Calculated properties

Task: estimate the DFT (PBE) result for a neutral N self-interstitial (N_i) in Mg4HfN4 [P-43m, no. 215] (pure-element reservoirs, 36-atom supercell) (remark: doubtful: it includes the strain energy of another functional's geometry).
Answer: ΔE_f 2.23 eV

Q: What does DFT (PBE) give for neutral antisite Ga on the Al sublattice (Ga_Al) (site 3 of 3) in GaAl5As6 [C2/m, no. 12] (pure-element reservoirs, 36-atom supercell)?
A: The ΔE_f is 0.59 eV.

Task: estimate the MACE-MPA-0 (machine-learned potential) result for a neutral Ca vacancy in CaNi2P2 [I4/mmm] (25-atom cell, from the pure elements).
Answer: ΔE_f 2.98 eV

Q: What does DFT-LDA give for a neutral Zr vacancy (V_Zr) (site 2 of 3) in TiZr3SSe7 [P3m1, no. 156] (pure-element reservoirs, 36-atom supercell) (remark: doubtful: it includes the strain energy of another functional's geometry)?
A: The ΔE_f is 7.46 eV.

Q: What does PET-OMat-S (machine-learned potential) give for neutral antisite As on the Sn sublattice (As_Sn) (next to 6 As) in ordered SnAs0.75P0.25 [Pm-3m, no. 221] (pure-element reservoirs, 32-atom supercell)?
A: The ΔE_f is 0.36 eV.

Task: estimate the PET-OMat-S (machine-learned potential) result for a neutral Ta vacancy (V_Ta) (site 3 of 4) in Ta5NbN6 [Cm, no. 8] (pure-element reservoirs, 24-atom supercell).
Answer: ΔE_f 3.37 eV

Q: What does DFT (PBE) give for a neutral Si-on-Ge antisite (next to 2 Ge and 2 Si) in Ge2Si [Imma] (30-atom cell, Ge-rich) (remark: doubtful: it includes the strain energy of another functional's geometry)?
A: The ΔE_f is -0.13 eV.

Q: What does DFT (PBE) give for neutral interstitial H (H_i) in TiVCN [R3m, no. 160] (pure-element reservoirs, 28-atom supercell)?
A: The ΔE_f is 1.56 eV.

Task: estimate the DFT (PBEsol) result for a neutral V-on-Ta antisite in TaNbVN3 [P3] (36-atom cell, from the pure elements).
Answer: ΔE_f 0.50 eV

Q: What does PET-MAD-S 1.6 (machine-learned potential) give for a neutral N interstitial in Ga2NP [P3m1] (36-atom cell, from the pure elements)?
A: The ΔE_f is 2.21 eV.

Task: estimate the PET-OMat-S (machine-learned potential) result for neutral antisite Sb on the Te sublattice (Sb_Te) (3-fold site) in a sheet of AsSbSTe2 (+1.6% equibiaxial in-plane strain on a 35-atom cell, with the pure elements as reservoirs).
Answer: ΔE_f 0.06 eV

Task: estimate the SevenNet-0 (machine-learned potential) result for a neutral Pb-on-S antisite (site 1 of 2) in BaPbS2O8 [Pmc21] (24-atom cell, from the pure elements) (remark: doubtful: the cell, or its vacuum, may be too small for this result).
Answer: ΔE_f 7.56 eV

Q: What does DFT-LDA give for neutral antisite In on the Ga sublattice (In_Ga) in ordered In0.75Ga0.25P [P-43m, no. 215] (pure-element reservoirs, 32-atom supercell) (remark: doubtful: it includes the strain energy of another functional's geometry)?
A: The ΔE_f is 0.23 eV.

Task: estimate the PET-OMAD-S (machine-learned potential) result for neutral antisite Nb on the W sublattice (Nb_W) in NbWO4 [Cmmm, no. 65] (pure-element reservoirs, 24-atom supercell).
Answer: ΔE_f -2.05 eV

Task: estimate the DFT (PBE) result for a neutral Al vacancy (next to 4 Pt and 4 Rh) in RhCoPtAl3 [P4mm] (24-atom cell, from the pure elements).
Answer: ΔE_f 1.67 eV

Q: What does MACE-MPA-0 (machine-learned potential) give for neutral antisite Si on the Sn sublattice (Si_Sn) in ordered Sn0.125Si0.875 [P-43m, no. 215] (64-atom supercell, Sn-rich conditions)?
A: The ΔE_f is -0.72 eV.

Q: What does optB88-vdW give for neutral antisite As on the Te sublattice (As_Te) (site 3 of 3) in arsenic telluride [C2/m, no. 12] (30-atom supercell, Te-rich conditions) (remark: doubtful: it includes the strain energy of another functional's geometry)?
A: The ΔE_f is 0.33 eV.

Q: What does MACE-MPA-0 (machine-learned potential) give for neutral antisite Ge on the Si sublattice (Ge_Si) (next to 1 Ge and 3 Si) in ordered Si0.5Ge0.5 [R3m, no. 160] (Si-rich limit, 32-atom supercell under +0.5% (0001) biaxial strain ({111} of the parent cubic lattice))?
A: The ΔE_f is 0.00 eV.

Task: estimate the PBE+D3(BJ) result for neutral antisite Se on the Pt sublattice (Se_Pt) (next to 3 S and 3 Se) in Pt3S2Se4 [P-3m1, no. 164] (pure-element reservoirs, 36-atom supercell).
Answer: ΔE_f 1.68 eV

Task: estimate the DFT (PBEsol) result for neutral antisite Sn on the Cd sublattice (Sn_Cd) in CdSnSi2O6 [C2/c, no. 15] (pure-element reservoirs, 40-atom supercell).
Answer: ΔE_f 0.64 eV

Task: estimate the SevenNet-l3i5 (machine-learned potential) result for a neutral O self-interstitial (O_i) in ceria (CeO2) [Fm-3m, no. 225] (24-atom supercell, Ce-rich conditions).
Answer: ΔE_f 7.15 eV

Q: What does DFT (PBE) give for neutral antisite Ge on the Hf sublattice (Ge_Hf) in hafnium germanate [Cmmm, no. 65] (pure-element reservoirs, 24-atom supercell) (remark: doubtful: the reference from which the result counts may be unsound)?
A: The ΔE_f is 6.03 eV.

Task: estimate the DFT-LDA result for neutral antisite Y on the La sublattice (Y_La) in LaYAl2O6 [R32, no. 155] (pure-element reservoirs, 40-atom supercell) (remark: doubtful: it includes the strain energy of another functional's geometry).
Answer: ΔE_f -0.10 eV

Q: What does DFT (PBE) give for a neutral Te vacancy (V_Te) (site 6 of 6) in a sheet of ScInSb2Te6 (pure-element reservoirs, 20-atom supercell) (remark: doubtful: it includes the strain energy of another functional's geometry)?
A: The ΔE_f is 1.10 eV.